Calculated properties

r2SCANh run on Ca2YNbO6 [R3, #146] finished: computed lowest direct bandgap = 5.54 eV, density ρ = 4.37 g/cm³, energy above the convex hull of competing phases = 19 meV/atom